Computed values

crystal, system, method, remark, "ΔEB(O 1s, initial state) with respect to the pristine-film O average [eV]", defect-induced initial-state shift in the O 1s binding energy of the same atom [eV]
low-density non-crystalline InGaZnO4 (mass density 4.75 g/cm³), "O atom (bonded to 3 In and 1 Zn; 3.71 Å from the defect) at an O vacancy holding one H (charge -1; as H on metal; the missing O was bonded to 1 In, 1 Ga and 1 Zn; nearest metals In at 2.0 Å, Zn at 2.0 Å, Ga at 2.0 Å, Ga at 3.0 Å and Zn at 3.7 Å)", r²SCAN, "not checked against measurements; a learned potential made the glass; it may ionize in a larger cell; metals trap two of the electrons, and in HSE06 such forms are almost never as stable as charge +1; without the cell's charged background, about 0.2 eV higher per unit of positive charge; with the core hole its sign may differ", -0.39, -0.38